{"formula": "VSnS2Se2", "sg": "C2/m, No. 12", "case": "2D slab, 2 layers", "xc": "DFT (LDA)", "density of states within about 0.2 eV of the Fermi level [states/eV per atom]": 0.552, "spin polarisation near the Fermi level [%]": 13.95, "largest spin moment on one atom [μB]": 0.394}
{"formula": "VSnSe4", "sg": "P2/m, No. 10", "xc": "PBE+D3(BJ)", "density of states within about 0.2 eV of the Fermi level [states/eV per atom]": 0.562, "spin polarisation near the Fermi level [%]": 49.14, "largest spin moment on one atom [μB]": 0.897}
{"formula": "Cr", "sg": "Im-3m", "case": "(110) surface, 8.0 Å film", "xc": "DFT (PBEsol)", "remark": "doubtful", "density of states within about 0.2 eV of the Fermi level [states/eV per atom]": 1.057}
{"formula": "In2PSb", "sg": "P3m1, No. 156", "xc": "DFT (PBEsol)", "density of states within about 0.2 eV of the Fermi level [states/eV per atom]": 0.058, "shear modulus (Hill average) [GPa]": 23.11, "Young's modulus (Hill average) [GPa]": 60.25, "elastic constant C11 [GPa]": 82.63, "elastic constant C12 [GPa]": 38.41, "elastic constant C13 [GPa]": 28.86}
{"formula": "(001) CoNiAl2 surface", "sg": "P2_1, No. 4", "case": "13.7 Å film", "xc": "DFT (r2SCAN)", "density of states within about 0.2 eV of the Fermi level [states/eV per atom]": 0.630}
{"formula": "Ru2Ir", "sg": "P-3m1", "case": "(0001) surface, 6.6 Å film", "xc": "PW91", "density of states within about 0.2 eV of the Fermi level [states/eV per atom]": 1.031}
{"formula": "Si3C", "sg": "R3m, No. 160", "xc": "WC", "density of states within about 0.2 eV of the Fermi level [states/eV per atom]": 0.217, "mean Fermi velocity [10⁵ m/s]": 7.786}
{"formula": "(010) PtPdSi2 surface", "sg": "Pmn2_1, No. 31", "case": "5.6 Å film", "xc": "DFT (r2SCAN)", "density of states within about 0.2 eV of the Fermi level [states/eV per atom]": 0.529}
{"formula": "NbSSe", "sg": "P3m1", "case": "sheet, 4 layers", "xc": "DFT (PBE)", "density of states within about 0.2 eV of the Fermi level [states/eV per atom]": 0.586}
{"formula": "(001) rock-salt indium nitride surface", "case": "4.7 Å film", "xc": "DFT (PBEsol)", "density of states within about 0.2 eV of the Fermi level [states/eV per atom]": 0.103}
{"formula": "Ni2GeSi", "case": "(100) slab, about 9 Å thick, with Pd for the outermost Ge", "xc": "DFT (LDA)", "density of states within about 0.2 eV of the Fermi level [states/eV per atom]": 0.489}
{"formula": "(11-20) Cr2SbTe surface", "sg": "P-6m2, No. 187", "case": "6.0 Å film", "xc": "DFT (PBEsol)", "density of states within about 0.2 eV of the Fermi level [states/eV per atom]": 0.564, "spin polarisation near the Fermi level [%]": 15.43, "largest spin moment on one atom [μB]": 3.313}